First-principles data

r2SCAN+rVV10 gives the band of the Si-O stretch of OH bonded to Si (mixed with the antisymmetric Si-N stretch of NH bonded to two Si; one mode per cell) at the reacting site after the step O-H* + HfCl4 → O-HfCl3* + HCl on β-Si3N4(0001) with OH and NH coverages of 6.0 and 6.0 nm⁻² (1.5 nm² surface cell) (remark: the product may have lower forms) an average length of the stretching bonds of 1.635 angstrom, a Cartesian force constant of the bonded pair projected onto the bond axis of 25.7 eV/Å² and a relative contribution of the named vibration to the band of 72 %.

r2SCAN+rVV10 on rev-vdW-DF2 geometries gives an ordered monolayer of the carboxylic acid C7H5F9O2 (R-COOH → RCOO* + ½ H2, R = 1H,1H,2H,2H-perfluorohexyl) on bare Co(0001) surface (packing density 3.81 molecules/nm², 2 per supercell) (remark: not checked against measurements) a reaction energy per molecule relative to the uncoated surface and gas-phase molecules (negative = favorable) of -1.59 eV and a φ (uncoated substrate) of 5.12 eV.

ωB97X-D3(BJ) gives the gas-phase ligand exchange RhCl3 + Si(CH3)3(N(CH3)2) → Rh(N(CH3)2)Cl2 + SiCl(CH3)3 (remark: a ground state's spin is unsure) an entropy of reaction at 298 K and 1 bar of 14.1 J/(mol K) and a zero-point energy difference (products minus reactants) of -2.0 kJ mol⁻¹.

LAK on r2SCAN geometries predicts that a Ga atom (bonded to 4 O; 2.55 Å from the defect) at interstitial H (charge -1; as H on metal; nearest metals Zn at 1.6 Å, Zn at 1.8 Å, Ga at 2.5 Å, Zn at 3.1 Å and In at 3.2 Å) in amorphous In-Ga-Zn oxide (In:Ga:Zn = 1:3:6) (remark: such values missed their lab check; a learned potential made the glass; usually not the lowest form at this charge) has a quadrupole interaction constant C_Q of the ⁷¹Ga nucleus of -19.8 MHz.

RPBE-D3(0) on r2SCAN+rVV10 geometries gives one H2 molecule on defect-free suspended single-layer 1H-MoTe2 (remark: r2SCAN+rVV10 missed its lab check on the few such cases measured) a physisorption energy E_phys (negative if exothermic) of -0.062 eV.

HSE06 predicts that C on O's site next to C on O's site in alpha-Al2O3 in R-3c (charge -1, spin 1/2, about C1 symmetry) has a sum of Al atomic spin populations of 0.18 electrons, a sum of C atomic spin populations of 0.70 electrons and a sum of O atomic spin populations of 0.12 electrons.

CCSD(T)//ωB97X-D3(BJ) gives the gas-phase dissociation Nb(O)HEt2 → Nb(O)Et2 + H (remark: not checked against measurements; some of this molecule's thresholds have a large triples correction) a ΔE_diss(0 K) of 3.08 eV.

PBEsol on r2SCAN+rVV10 geometries predicts that a shorted capacitor of wurtzite Al0.67Sc0.33N (0001) on Pt(111) and under Ti(0001) (8 cation planes thick, ordered alloy with zigzag chains of the rarer cation, fcc Pt and hcp Ti strained to fit the film, single domain, polarized toward the top interface) (remark: not checked against measurements; an electrode reconstructed; an interface reacted) has an out-of-plane electric field E_z inside the film (negative if antiparallel to P) of -3.5 MV/cm.